Computed values

Formula  System  Method  Remark  Result
amorphous HfO₂ surface bearing 6.7 OH groups per nm²  reaction O-H* + CoCp(CO)2 → O-Co(CO)2* + CpH (CoCp(CO)2 = dicarbonyl(cyclopentadienyl)cobalt), in-plane cell area 1.19 nm², pressure of the gas 10 Pa  transition-state theory on rev-vdW-DF2//r²SCAN+rVV10  this method missed its lab check on sticking probabilities; one patch of a glass that a learned potential made; other bonds change too; the saddle may be that of another motion; with estimated vibrations  log10 of the net rate per site in s⁻¹ at 150 °C, ignoring competing reactions -13.7; log10 of the net rate per site in s⁻¹ at 250 °C, ignoring competing reactions -11.2; log10 of the net rate per site in s⁻¹ at 350 °C, ignoring competing reactions -9.5; log10 of the net rate per site in s⁻¹ at 450 °C, ignoring competing reactions -8.3
clean (100)-oriented TiN surface  reaction Ru(EtCp)2 → C14H17Ru* + H* (by C-H scission, on the surface's metal atoms; Ru(EtCp)2 = bis(ethylcyclopentadienyl)ruthenium) at a full inhibitor layer of (dimethylamino)dimethyl(octyl)silane (bound by SiMe2(nOct)(NMe2) → SiC12H28N* + ½ H2; 1.1 per nm²), in-plane cell area 1.78 nm², pressure of the gas 10 Pa  transition-state theory on r²SCAN+rVV10  not checked against measurements; assumes that the H is carried off; its electronic state is in doubt; with estimated vibrations  log10 of the net rate per site in s⁻¹ at 150 °C, ignoring competing reactions -12.9; log10 of the net rate per site in s⁻¹ at 250 °C, ignoring competing reactions -10.6; log10 of the net rate per site in s⁻¹ at 350 °C, ignoring competing reactions -9.0
methylated amorphous SiO2 (a model of SiOCH), with 2.8 Si-CH3 and 1.4 OH per nm²  reaction O-H* + Cu(dmap)2 → O-Cu(dmap)* + Hdmap (Cu(dmap)2 = bis(1-dimethylamino-2-propoxo)copper) at a full inhibitor layer of (dimethylamino)trimethylsilane (bound by SiMe3(NMe2) + H* → SiC3H9* + C2H7N; 0.7 per nm²), 1.45 nm² cell  HSE06-D3(BJ)//r²SCAN+rVV10  not checked against measurements; one patch of a glass that a learned potential made; the slab may have a lower form  TS energy relative to separated reactants -0.38 eV; energy barrier with respect to the adsorbed state 0.61 eV; shift of the transition-state energy by the inhibitor, inhibited less uninhibited surface, each at its best site 0.71 eV; energy of the adsorbed products relative to the separated reactants -0.63 eV; E(separated products) − E(separated reactants) 0.46 eV
clean Cu(111)  reaction C2F3O2* + H2O → CF3COOH + OH* at a full inhibitor layer of CF3COOH (bound by CF3COOH → C2O2F3* + ½ H2; 6.1 per nm²), 1.48 nm² supercell  optB88-vdW//r²SCAN+rVV10  r2SCAN+rVV10 missed its lab check on layers' densities and losses  TS energy relative to separated reactants -0.05 eV; energy of the adsorbed products relative to the separated reactants -0.32 eV; E(separated products) − E(separated reactants) 0.67 eV; ΔE_des (gaseous product) 0.99 eV
bare Ru(0001)  reaction [C8H17O3P]H* + RuO4 → [C8H17O3P]ORuO2(OH)* at a full inhibitor layer of octylphosphonic acid (bound by OctPO3H2 → PC8H18O3* + ½ H2; 5.7 per nm²), 1.57 nm² cell  r²SCAN+rVV10  not checked against measurements  TS energy relative to separated reactants 0.43 eV; energy barrier with respect to the adsorbed state 1.38 eV; energy of the adsorbed products relative to the separated reactants -1.50 eV
bare W(110)  MoO2Br2 adsorbed on a full inhibitor layer of (dimethylamino)trimethylsilane (bound by SiMe3(NMe2) → SiC5H14N* + ½ H2; 2.0 per nm²), 1.48 nm² cell, gas at 10 Pa  transition-state theory on r²SCAN+rVV10  not checked against measurements; with estimated vibrations  common logarithm of the fraction of sites occupied by the intact molecule at equilibrium at 400 °C, disregarding reactions 0.0
amorphous Si₃N₄ with surface densities of 4.3 NH₂ and 4.3 NH per nm²  Mo(C6H6)2 adsorbed on a full inhibitor layer of acetylacetone (enol) (bound by Hacac + NH2* → C5H7O2* + NH3; 3.4 per nm²), less one molecule per cell,, in-plane cell area 1.16 nm², pressure of the gas 10 Pa  transition-state theory on optB88-vdW//r²SCAN+rVV10  not checked against measurements; a structure isn't fully relaxed; one patch of a glass that a learned potential made; the slab has a lower form; with estimated vibrations  common logarithm of the fraction of sites occupied by the intact molecule at equilibrium at 250 °C, disregarding reactions -4.6
amorphous MoO3 with 4.1 OH per nm² (a model of molybdenum's native oxide), carrying the product of O-H* + MoF6 → O-MoF5* + HF  reaction MoF5* + H2 → MoHF4* + HF, 1.46 nm² cell, gas at 10 Pa  transition-state theory on rev-vdW-DF2//r²SCAN+rVV10  not checked against measurements; from a constrained structure, not a true saddle; one patch of a glass that a learned potential made; the precursor's own reaction is doubtful; with estimated vibrations  log10 of the net rate per site in s⁻¹ at 150 °C, ignoring competing reactions -14.3; log10 of the net rate per site in s⁻¹ at 250 °C, ignoring competing reactions -10.8; log10 of the net rate per site in s⁻¹ at 350 °C, ignoring competing reactions -8.4; log10 of the net rate per site in s⁻¹ at 450 °C, ignoring competing reactions -6.7